Computed values

When a 2D form of trigonal VTaCSe2 (P3m1) (1-layer) is calculated with rVV10, the density of states within about 0.2 eV of the Fermi level is 0.240 states/eV per atom. When rhombohedral Cd5S2Se3 (11-20) (R3m) (thickness t = 8.5 Å) is calculated with MS2 (remark: doubtful: it includes the strain energy of another functional's geometry), the surface energy is 0.34 J/m2. When monoclinic Co4Ni5Cu (Cm) is calculated with DFT-PBEsol, the lattice constant a is 15.10 Å, the lattice constant b is 2.452 Å, the lattice constant c is 5.863 Å, the density is 9.386 g/cm³, the mean distance to the nearest neighbour is 2.422 Å and the β of the conventional cell is 104.9 °. We ran PBEsol+D3(BJ) on V_O⁰ (next to 3 In and 1 Zn) in monoclinic CdZnIn4O8 (C2/m) (28-atom cell, chemical potentials of the pure elements) (remark: doubtful: it includes the strain energy of another functional's geometry) and found that its formation energy is 3.77 eV. We ran DFT (LDA) on tetragonal Sc5Au4In (101) (P4/mmm) (thickness t = 13.2 Å) (remark: doubtful: it includes the strain energy of another functional's geometry) and found that its surface energy is 1.73 J/m2. When Al substituting for Ga (5-fold site) in Ba2Zn4Ga3Ge (C222) (1 in 9) is calculated with DFT-PBEsol, the density of states within about 0.4 eV of the Fermi level is 0.449 states/eV per atom. We ran PBEsol+DMFT on a neutral Ta vacancy (site 1 of 5) in Ta14WMo (P4/mmm) (32-atom cell) and found that its largest lasting moment of a d shell in the paramagnet is 0.083 μB and its largest instantaneous moment of a d shell is 1.756 μB. When a neutral Si vacancy (site 1 of 4) in Sn4Si4C5Ge3 (P1) (32-atom cell) is calculated with optB88-vdW, the density of states within about 0.4 eV of the Fermi level is 0.154 states/eV per atom. We ran DFT-PBEsol on Vac_O⁰ (next to 1 Al and 1 V) in orthorhombic AlVO4 (aluminium orthovanadate) (Pnc2) (24-atom cell, chemical potentials of the pure elements) and found that its formation energy is 4.43 eV. When tetragonal ZrPd5Ag2 (I4/mmm) is calculated with DFT-PBEsol, the density of states within about 0.2 eV of the Fermi level is 0.329 states/eV per atom, the shear modulus (Hill average) is 66.05 GPa, the Young's modulus (Hill average) is 175.6 GPa, the elastic constant C11 is 238.5 GPa, the elastic constant C12 is 127.8 GPa and the elastic constant C13 is 147.0 GPa. When Co2Ag2Cu (C2/m) is calculated with DFT (r2SCAN), the formation energy is 0.30 eV/atom. When rhombohedral La2Pd6P (R-3m) is calculated with optB88-vdW, the density of states within about 0.2 eV of the Fermi level is 0.550 states/eV per atom. When N_C in a sheet of Nb2CSe2 (sublattice concentration 1/9) is calculated with DFT (r2SCAN), the lattice constant a is 3.336 Å, the height between the outermost atoms is 5.891 Å and the change in area per atom is 0.104 %. We ran BLYP on hexagonal CaHg2 (11-20) (P6/mmm) (thickness t = 7.3 Å) and found that its surface energy is 0.72 J/m2. When V_Ta⁰ in triclinic TaNb5As2P4 (P1) (48 atoms/cell) is calculated with DFT (r2SCAN), the mean outward shift of the defect site's first shell of neighbours is -0.012 Å and the largest shift of a host atom is 0.071 Å. We ran r2SCAN+SOC on V_Bi⁰ (6-fold site) in hexagonal Au2Bi3 (P6_3/mmc) (30 atoms/cell) and found that its density of states within about 0.4 eV of the Fermi level is 0.438 states/eV per atom. When orthorhombic CaY2Au2CuIn3 (110) (Amm2) (thickness t = 7.1 Å) is calculated with hybrid DFT (HSE06) (remark: doubtful: it includes the strain energy of another functional's geometry), the surface energy is 1.12 J/m2. We ran hybrid DFT (HSE06) on Pb_In (12-fold site) in tetragonal LaAuIn5 (P4/mmm) (sublattice concentration 1/20) (remark: doubtful: it includes the strain energy of another functional's geometry) and found that its substitution energy is 0.15 eV. When V_In⁰ (site 1 of 3) in tetragonal Ca2AgIn8 (P4/mmm) (33-atom cell, chemical potentials of the pure elements) is calculated with hybrid DFT (HSE06) (remark: doubtful: it includes the strain energy of another functional's geometry), the formation energy is 0.64 eV. We ran SOGGA on V_Cr⁰ (site 1 of 2) in monoclinic Ag2Cr3TaS8 (P2/m) (28 atoms/cell) (remark: not the ground state) and found that its computed gap between filled and empty levels is 0.000 eV. When tetragonal Nb5Mn4Ru (P4/mmm) is calculated with HISS, the computed band gap is 0.00 eV. We ran r2SCAN+SOC on tetragonal CaYPt2 (110) (P4/mmm) (thickness t = 4.9 Å) and found that its surface energy is 0.95 J/m2. When Te substituting for Se in a sheet of HfSe2 (1 in 32) is calculated with vdW-DF3-opt1, the ionization energy is 5.74 eV. We ran hybrid DFT (HSE06) on orthorhombic RuCo2Ni2RhAl6 (Pmm2) and found that its computed band gap is 0.00 eV.